Computed values

Calculations on trigonal Ba2BO3Br (space group P321, trigonal) with optB88-vdW yield a Γ-point frequency of the computational cell's topmost phonon branch of 1214 cm⁻¹. With SG4, we obtain for orthorhombic PbSeS (space group Pmn21, orthorhombic) a Γ-point frequency of the computational cell's topmost phonon branch of 379.3 cm⁻¹. With GGA-PBEsol, we obtain for trigonal strontium arsenide (space group P-3m1, trigonal) a Γ-point frequency of the computational cell's topmost phonon branch of 166.8 cm⁻¹. Calculations on cubic barium aluminum niobate (space group Fm-3m, cubic) with DFT-LDA yield a Γ-point frequency of the computational cell's topmost phonon branch of 769.7 cm⁻¹, a Poisson's ratio (Hill) of 0.249, a longitudinal wave velocity of the polycrystalline aggregate of 7.117 km/s, a shear sound speed (polycrystalline) of 4.114 km/s and an elastic Debye temperature θ_D of 590.3 K. With MACE-MPA-0 (machine-learned potential), we obtain for tetragonal manganese copper nitride (space group P-4m2, tetragonal) (remark: doubtful) a Γ-point frequency of the computational cell's topmost phonon branch of 645.3 cm⁻¹. Calculations on orthorhombic tungsten triselenide (space group Pbcm, orthorhombic) with r2SCAN meta-GGA yield a Γ-point frequency of the computational cell's topmost phonon branch of 349.7 cm⁻¹. Calculations on monoclinic SnMg2GeO6 (space group C2/m, monoclinic) with r2SCAN+D3(BJ) yield a Γ-point frequency of the computational cell's topmost phonon branch of 725.0 cm⁻¹. When TiN (Fm-3m) is measured, the Poisson's ratio is 0.25, the longitudinal speed of sound is 9.4 km/s (Brillouin scattering), the transverse speed of sound is 5.72 km/s (Brillouin scattering) and the Debye temperature is 636 K (rock-salt (B1)). Calculations on rock-salt TiN (space group Fm-3m) with r2SCAN meta-GGA yield a Γ-point frequency of the computational cell's topmost phonon branch of 564.1 cm⁻¹, a Poisson's ratio (Hill) of 0.220, a longitudinal wave velocity of the polycrystalline aggregate of 10.26 km/s, a shear sound speed (polycrystalline) of 6.145 km/s and an elastic Debye temperature θ_D of 954.9 K. With SG4, we obtain for tetragonal Bi2Sr2RbK (space group P4mm, tetragonal) a Γ-point frequency of the computational cell's topmost phonon branch of 143.9 cm⁻¹ and a mixing energy relative to RbSrBi and KSrBi in the P4/nmm structure of 0.948 meV/atom. With GGA-PBEsol, we obtain for monoclinic Hg2Cd3ZnSe4Te2 (space group Cm, monoclinic) a Γ-point frequency of the computational cell's topmost phonon branch of 182.9 cm⁻¹ and a mixing energy relative to Cd2HgSe2Te and Zn2HgSe2Te in the P3m1 structure of 6.505 meV/atom. Calculations on CuAu-I-type PdMn (+3% uniaxial strain along [001]) with PET-OMat-S (machine-learned potential) (remark: doubtful: it relaxed to a cell whose proportions differ from the given one's by over 8%) yield a Γ-point frequency of the computational cell's topmost phonon branch of 209.9 cm⁻¹, a total energy per atom referenced to zero strain of 1.020 meV/atom and a σ (uniaxial, tension positive) of 0.741 GPa. Calculations on Cu3Se2 (space group R32) with MACE-MPA-0 (machine-learned potential) yield a Γ-point frequency of the computational cell's topmost phonon branch of 184.7 cm⁻¹.